gallium antimonide, F interstitial migration, path: the lowest for long-range travel, charge -1; DFT (PBEsol) (remark: not checked against measurements); activation energy for migration: 0.56 eV; pressure derivative of the migration barrier, dE_m/dP: 2.0 Å³; biaxial strain sensitivity of the activation energy for migration, (001) plane, tension positive: -6 meV/%; minimum strain derivative of the migration barrier over orientations, uniaxial stress along [110] (tensile strain positive): -23 meV/%; maximum strain derivative of the migration barrier over orientations, uniaxial stress along [110] (tensile strain positive): 17 meV/%
niobium trialuminide (space group I4/mmm, #139), Na diffusion via vacancies, on the Al sublattice, in a pair with one Al vacancy; optB86b-vdW on r2SCAN geometries (remark: not checked against measurements; an upper bound; activation energies built on it missed their lab check); migration barrier within the (001) plane: 1.17 eV; upper-bound activation energy for migration in three dimensions: 1.63 eV; maximum saddle-point energy of the dopant-moving jumps, with the lowest dopant–vacancy pair as zero: 0.61 eV